B2 TiPd (Pm-3m) (under 7.5 GPa pressure) was studied in DFT (PBEsol), where its average DOS within approximately ±0.2 eV of the Fermi level equals 1.481 states/eV per atom and its Fermi velocity averaged over the Fermi surface equals 3.742 10⁵ m/s.
TiPt3SiGe (P-6m2) was studied in DFT-LDA (remark: doubtful: the smearing may have much effect on the result), where its average DOS within approximately ±0.2 eV of the Fermi level equals 0.701 states/eV per atom and its maximum spin magnetic moment on a single atom equals 0.000 μB.
Within HSE06 hybrid DFT, CoAl4Ni2Cu (P4mm) is found to have an average DOS within approximately ±0.2 eV of the Fermi level of 0.241 states/eV per atom, a degree of spin polarisation around EF of -13.42 % and a maximum spin magnetic moment on a single atom of 1.204 μB.
Nb3Zr2W3 (Immm) was studied in r2SCAN meta-GGA, where its average DOS within approximately ±0.2 eV of the Fermi level equals 1.001 states/eV per atom, its G_Hill equals 43.25 GPa, its Hill-averaged Young's modulus equals 119.7 GPa, its isotropic Poisson ratio (VRH) equals 0.384, its polycrystalline longitudinal elastic wave velocity vl equals 4.442 km/s and its isotropic aggregate VS equals 1.931 km/s.
HfTiGe (P4/nmm) (+3% (110) biaxial strain) was studied in LAK, where its average DOS within approximately ±0.2 eV of the Fermi level equals 0.758 states/eV per atom, its E(ε) − E(0) equals 28.67 meV per atom and its mean in-plane normal stress in the tension-positive convention equals 8.236 GPa.
ZrTiSe3Te (Cm) was studied in DFT-LDA, where its average DOS within approximately ±0.2 eV of the Fermi level equals 0.246 states/eV per atom.
TiTa2Ge2 (P4/mbm) was studied in DFT-LDA, where its average DOS within approximately ±0.2 eV of the Fermi level equals 0.353 states/eV per atom.
Au3Cu7 (C2/m) (-1.2% [100] uniaxial strain) was studied in r2SCAN meta-GGA, where its average DOS within approximately ±0.2 eV of the Fermi level equals 0.267 states/eV per atom, its E(ε) − E(0) equals 0.818 meV per atom and its uniaxial stress σ (positive in tension) equals -1.715 GPa.
TiNiAl6 (C2/m) (under 10 GPa pressure) was studied in DFT (PBEsol), where its average DOS within approximately ±0.2 eV of the Fermi level equals 0.408 states/eV per atom.
TiWPt2Al4 (Pmm2) ((001) biaxial strain, ε∥ = -3%, ε⊥ = 0) was studied in rMS-RPBEl, where its average DOS within approximately ±0.2 eV of the Fermi level equals 0.479 states/eV per atom.
Within TM, LaScO (P4/nmm) is found to have an average DOS within approximately ±0.2 eV of the Fermi level of 1.111 states/eV per atom.
Co6PtNi (C2/m) (+1.2% [100] uniaxial strain) was studied in r2SCAN meta-GGA, where its average DOS within approximately ±0.2 eV of the Fermi level equals 0.801 states/eV per atom, its degree of spin polarisation around EF equals -67.25 % and its maximum spin magnetic moment on a single atom equals 2.009 μB.